formula; space group; case; method; remark; result
substitutional Ta–V_Ni pair diffusion along the Σ3 (111)[1-10] symmetric tilt grain boundary in CsCl-type NiAl; -; -; DFT (PBEsol); "not checked against measurements; the defect's lowest form includes an antisite, and might come apart; a lower path may exist"; "diffusion barrier along [1-10] 2.98 eV; diffusion barrier along [11-2] 2.98 eV; lowest activation energy for migration along the boundary minus that in the bulk 0.36 eV; migration barrier in the easiest direction minus the bulk's, plus the segregation energy -1.14 eV"
a-InZnO (In:Zn = 5:1); -; In atom (bonded to 5 O at 2.07 to 2.30 Å), non-defective cell, melt-quench realization 7; r2SCAN meta-GGA; "such values missed their lab check, which had only other elements; a learned potential made the glass"; "indium-115 quadrupolar coupling C_Q -271 MHz; η (EFG) 0.43"
β-gallia; -; Cl_O-Be_Ga associate, charge +2, on the O site with 3 Ga at 1.84 to 1.94 Å and the Ga site with 4 O at 1.84 to 1.87 Å, atom: Be with 3 O at 1.57 to 1.62 Å and 1 Cl at 2.31 Å, part of the defect; HSE06 ΔSCF on r²SCAN geometries; "such values missed their lab check, which had only other elements; the ground state's spin is unsure"; Be 1s core-level binding energy shift relative to substitutional Be on the Ga site in charge state -1 1.29 eV
β-Si3N4(0001) slab with 6.0 NH2 and 6.0 NH surface sites per nm²; -; "reaction N-SiH2(SiH3)* + NH3 → N-SiH2(NH2)* + SiH4 (co-reactant's ligand exchange; following N-H* + Si3H8 → N-SiH2(SiH3)* + SiH4; the grafted Si is bonded to one NH of the surface), periodic cell with a 1.50 nm² cross section"; HSE06-D3(BJ)//r²SCAN+rVV10; not checked against measurements; "reactant adsorption energy (negative if bound) -0.34 eV; overall reaction energy ΔE (isolated reactants → isolated products) -0.42 eV; energy change on going from infinitely separated reactants to surface-bound products, before any desorb -0.67 eV; energy required to desorb the gaseous product 0.26 eV"
α-cristobalite SiO2(101) with 4.9 single silanols per nm²; -; band of the O-H stretch of hydrogen-bonded OH bonded to Si (one mode per cell) at the reacting site after the step O-Hf(C5H5)(OH)2* + H2O → O-Hf(OH)3* + CpH (earlier: HfCp(NMe2)3 binds at O-H and loses NMe2 as HNMe2, then H2O replaces the grafted group's NMe2 with OH, releasing HNMe2 (twice)), 1.6 nm² cell; DFT (PBEsol); "not checked against measurements; the product may have lower forms; rough, from few k-points"; infrared band strength per cell, summed over the two in-plane axes 1800 km/mol
ZrO2:Ga (Pca2₁, 6.25% cation-site substitution, 1.56% of O sites vacant for charge balance); -; (111) film, εxx = εyy = +1%, single SQS cell (Zr30Ga2O63), lowest unconstrained switching pathway found, 32 f.u. switched; HSE06 on r²SCAN+rVV10 geometries; -; calculated Eg (at the transition state) 5.02 eV
tungsten disilicide; I4/mmm; antisite–interstitial pair (W_Si + Si_i), energetically most favorable configuration among those sampled; RPBE + dilute-defect thermodynamics; "not checked against measurements; may not be converged with the cell's size"; "apparent activation energy of defect formation at 300 °C in the perfectly stoichiometric compound 9.00 eV; apparent defect formation energy at 300 °C, 0.2 at.% excess Si 10.71 eV; apparent defect formation energy at 300 °C, 0.2 at.% excess W 5.84 eV"
otherwise clean AlN(10-10); -; "reaction Ga(CH3)2* + H* → GaCH3* + CH4(g) (elimination from an adsorbed fragment; the group's CH3 leaves with the other site's H) at two bonded surface atoms (Al-H and N-Ga(CH3)2), 1.23 nm² cell"; rev-vdW-DF2//r²SCAN+rVV10; "not checked against measurements; the forward barrier counts from a state in which a bond has already changed; the surface rearranged as it relaxed"; "forward barrier from an intermediate state 1.48 eV; ΔE‡_rev (adsorbed products) 0.89 eV"
decomposition of surface-bound CH3CH2I to surface-bound CH3CHI and H on Mo(110) with 4.5 coadsorbed N(CH3)2 per nm²; -; simulation cell of 1.12 nm² in the surface plane; harmonic transition-state theory on optB88-vdW//rev-vdW-DF2; "the same calculation in rev-vdW-DF2 missed its lab check on clean surfaces' barriers; the program warned about an electronic state; the layer rearranges into a higher form than its reference, and a lower one may exist; may be too fast, as any rise to the separated fragments isn't counted; a reactant or product has no intact minimum; further bonds break past the saddle"; "log10(kf/s⁻¹) at 200 °C -8.6; log10(kf/s⁻¹) at 300 °C -5.0; log10(kf/s⁻¹) at 400 °C -2.6"
amorphous In-Ga-Zn-O (In:Ga:Zn = 3:2:1); -; "Ga atom (bonded to 5 O; 3.20 Å from the defect) at an O vacancy holding one H (charge +1; as H on metal; the missing O was bonded to 1 In, 1 Ga and 2 Zn; nearest metals Ga at 1.9 Å, Zn at 2.3 Å, In at 2.5 Å, Zn at 2.6 Å and Ga at 3.2 Å)"; HSE06 on r²SCAN geometries; "such values missed their lab check; a learned potential made the glass; includes a lasting rearrangement of the glass"; ⁷¹Ga quadrupole coupling C_Q (eQV_zz/h) 17.7 MHz
the gas-phase dissociation BMe3(NHMe2) → BMe2(NHMe2) + CH3; -; -; B2GP-PLYP-D3(BJ)//ωB97X-D3(BJ); not checked against measurements; bond strength (BDE, 0 K) 4.00 eV
aqueous [VO(C6H5O7)(OH)(H2O)]⁻; -; "distorted octahedral, singlet, ligand bound by 1 alcohol O and 2 carboxyl O, protonated at carboxyl O; ligand, in any protonation state: citrate"; ωB97M-V/SMD//B3LYP-D4 with no outer waters; -; "V IAO atomic charge 1.46 e; intrinsic atomic orbital charge on the citrate ligand -1.85 e; IAO-derived charge of the aquo ligand 0.19 e; IAO partial charge on the oxo oxygen -0.45 e; IAO partial charge of the OH ligand -0.35 e; most positive H atomic charge (IAO) 0.445 e"
H at the [1-10]-tilt Σ3 (112) coherent twin boundary in body-centered cubic W; -; interstitial solute, areal density 8.13 nm⁻²; r²SCAN + Landauer transport; "this method missed its lab check on pure metals' clean boundaries; may not be converged"; "RA_doped − RA_clean 0.058 fΩ m²; specific resistance 1.05 fΩ m²; R̄ 46.9 %; conductance per area from the Landauer formula 0.4450 ×10¹⁵ S/m²"
theta-aluminium oxide; -; N_O, 4-fold Al-coordinated O site, mean distance 1.93 Å, total magnetic moment 1 μB for q = 0 and 0 μB for q = -1, metastable configuration for q = 0; HISS; this method missed its lab check; "acceptor ionization energy (0/-) 2.63 eV; charge-state transition level (0/-) under the CBM 5.20 eV"
gaseous Ta((CH3)3CNH)I4; -; -; ωB97X-D3(BJ); -; permanent electric dipole moment (μ) 4.58 D
diffusion of the pair of substitutional Ru and a vacancy on Cu sites in bulk θ-CuAl2; -; -; DFT (PBEsol); "not checked against measurements; a path might leave an antisite behind"; migration energy 1.96 eV
a-InGaO (In:Ga = 2:1); -; "In atom (bonded to 5 O; 3.33 Å from the defect) at an O vacancy (charge +2; the missing O was bonded to 3 In; nearest metals In at 2.3 Å, In at 2.6 Å, Ga at 2.9 Å, In at 3.3 Å and Ga at 3.4 Å)"; r2SCAN meta-GGA; "not checked against measurements; a learned potential made the glass; without the cell's charged background, about 0.2 eV higher per unit of positive charge; with the core hole its sign may differ"; "In 1s XPS binding energy shift (initial-state approximation) referenced to the mean of all In sites in the defect-free film 0.02 eV; In 1s binding energy shift without final-state effects, relative to the same atom in the absence of the defect 0.03 eV"
rhodium (111) surface, bare before adsorption, with 12.1 × 10¹⁴ N atoms/cm² adsorbed; -; removal of one surface atom as Rh(g), lateral cell area of 0.75 nm²; rev-vdW-DF2//r²SCAN+rVV10; "not checked against measurements; a rebuilt layer, which a real surface needn't reach; an upper bound; r2SCAN+rVV10's magnetism here may be an artefact"; lowest-energy removal cost among the sites examined, any ligands taken off the surface 6.95 eV
hydroxylated m-HfO2(-111) with terminal and bridging OH coverages of 2.3 and 2.3 nm⁻²; -; "surface O atom (bonded to 2 Hf, and to Zn of the adsorbate; 0.6 Å below the adsorbate-free surface's top heavy atom) beside the adsorbed product of the step O-H* + O-ZnEt* → (O)2Zn* + C2H6 (earlier: ZnEt2 binds at O-H and loses Et as C2H6), 0.76 nm⁻² coverage"; r²SCAN on r²SCAN+rVV10 geometries; the product may have lower forms; "ground-state q_Bader(O) -1.25 e; atoms-in-molecules (AIM) charge on O with the core vacancy present and its charge counted -0.76 e"
p(2×2)-O/Ir(111) (0.25 ML, fcc hollow); -; N atom (bonded to H and 2 C, and to Ir of the surface) of intact adsorbed HNEtMe, 0.98 nm⁻² coverage; RPBE ΔSCF on r²SCAN+rVV10 geometries; not checked against measurements; core-level N 1s binding-energy shift (relative to N bonded to H and 2 C in gaseous HNEtMe, after adding the adsorbate-free surface's work function) 0.59 eV
a-InZnO (In:Zn = 1:3); -; "O atom (bonded to 2 In and 2 Zn; to 3 In and 1 Zn without the defect; 3.40 Å from the defect) at an O vacancy (charge +2; the missing O was bonded to 2 In and 2 Zn; nearest metals Zn at 2.1 Å, Zn at 2.5 Å, In at 2.5 Å, Zn at 2.9 Å and In at 2.9 Å)"; r2SCAN meta-GGA; "not checked against measurements; a learned potential made the glass; includes a lasting rearrangement of the glass; without the cell's charged background, about 0.2 eV higher per unit of positive charge; with the core hole its sign may differ"; "O 1s XPS binding energy shift (initial-state approximation) referenced to the mean of all O sites in the defect-free film -0.24 eV; O 1s binding energy shift without final-state effects, relative to the same atom in the absence of the defect -0.30 eV"
attack of aqueous F⁻, accompanied by NH4⁺, on SiGe (modeled by the GeH2(OH)-SiH3 cluster) with rupture of the Ge–Si bond; -; explicit solvation by 3 extra waters, 1 molar etchant in preassociated form, associative channel; PBE0-D3(BJ)/SMD//B3LYP-D4; "this method missed its lab check; ωB97M-V's barriers for Ge and SiGe are far above those from measured etch rates"; "Gibbs free energy barrier at 25 °C (largest rise from the reactants or any preceding minimum) 135.0 kJ mol⁻¹; log₁₀(k_TST/s⁻¹) per bond (25 °C, [preassociated etchant] = 1 M) -10.9"
reaction of CH3C(O)OOH with SiH2(CH3)2 in water to give CH3COOH and SiH(OH)(CH3)2; -; in pure water, 1 M undissociated molecules, continuum solvation only; DLPNO-CCSD(T)/CBS//B3LYP-D4 plus ωB97M-V/SMD solvation; checked against only a few measurements; ΔrG(25 °C) -442.4 kJ mol⁻¹
a-InZnO (In:Zn = 1:5); -; Zn atom (bonded to 4 O at 1.98 to 2.04 Å), non-defective cell, melt-quench realization 6; HSE06 on r²SCAN geometries; "such values missed their lab check; a learned potential made the glass"; ⁶⁷Zn C_Q 15.5 MHz
trigonal tellurium; P3121; Sn_Te; HSE06 hybrid DFT; "an unsure finite-size correction; spin-orbit coupling matters here, and is left out; may be too deep; a charge may not be stable; this method missed its lab check"; "acceptor ionization energy (0/-) 0.10 eV; charge-state transition level (0/-) under the CBM 0.52 eV; charge-state transition level (-/2-) under the CBM 0.42 eV"
Se-site Si in free-standing GaSe single layer; -; -; dielectric-dependent range-separated hybrid r²SCAN; such values missed their lab check; "charge-state transition level (+/0) referenced to the VBM 0.51 eV; donor ionization energy (+/0) 3.23 eV; ε(+1/0) vs. vacuum -6.28 eV; acceptor ionization energy (0/-) 2.32 eV; charge-state transition level (0/-) under the CBM 1.42 eV; ε(0/-1) vs. vacuum -4.48 eV"
gaseous Hf(SiCl3)Cl3; -; name: trichloro(trichlorosilyl)hafnium; G0W0@ωB97X-D3(BJ)//ωB97X-D3(BJ); not checked against measurements; "IE of occupied level 7, numbered from the top with degenerate levels merged 13.7 eV; IE of occupied level 8, numbered from the top with degenerate levels merged 13.8 eV; IE of occupied level 9, numbered from the top with degenerate levels merged 14.5 eV; IE of occupied level 10, numbered from the top with degenerate levels merged 17.5 eV; IE of occupied level 11, numbered from the top with degenerate levels merged 25.3 eV; IE of occupied level 12, numbered from the top with degenerate levels merged 26.3 eV"
amorphous In-Ga-Zn-O (In:Ga:Zn = 1:2:1); -; O atom (bonded to 2 Ga and 1 Zn at 1.83 to 2.04 Å), non-defective cell, melt-quench realization 5; HSE06 on r²SCAN geometries; "such values missed their lab check; a learned potential made the glass"; ¹⁷O C_Q 5.17 MHz
HfZrO4; Pc; Al on Zr's site next to Y on Hf's site, an ordered alloy, in its lowest form at each charge; HSE06 hybrid DFT; not checked against measurements; "formation energy change ΔE_form of the defect in charge state 0 for a -1.5% hydrostatic change in cell volume 126 meV; formation energy change ΔE_form of the defect in charge state 0 for a +1.5% hydrostatic change in cell volume -133 meV; strain-induced shift in formation energy under -2% in-plane biaxial strain on (001), charge state q = 0 112 meV; strain-induced shift in formation energy under +2% in-plane biaxial strain on (001), charge state q = 0 -214 meV; formation energy relative to the unstrained crystal at -1% strain under [100] uniaxial stress, defect charge 0 -12 meV; formation energy relative to the unstrained crystal at +1% strain under [100] uniaxial stress, defect charge 0 0 meV"
polar orthorhombic (Pca21) ZrO2 with Mg on 6.25% of the cation sites and Nb on 12.5% of the cation sites; -; fully relaxed, one Zr26Nb4Mg2O64 special quasirandom structure (SQS), single-domain, x_1 along the long axis and x_3 along P, with P referenced to fluorite; r²SCAN+rVV10; not checked against measurements; "elastic stiffness C44 80 GPa; elastic stiffness C55 78 GPa; elastic stiffness C66 115 GPa"
surface reaction Hf(NH)Br3_ads → Hf(NH)Br2_ads + Br_ads on HfN(100), Hf/N termination; -; -; r²SCAN+rVV10//rev-vdW-DF2; the same calculation in rev-vdW-DF2 missed its lab check; activation barrier relative to the adsorbed reactant 0.75 eV
a single Pb adatom on Au(111); -; -; transition-state theory on PBEsol with r²SCAN+rVV10's prefactor; "the same calculation in r2SCAN+rVV10 missed its lab check on barriers; only a scale, as the barrier is under 3 kT"; "single-path hopping rate in the most favorable direction at 250 °C 1.1e+11 s⁻¹; single-path hopping rate in the most favorable direction at 400 °C 1.9e+11 s⁻¹"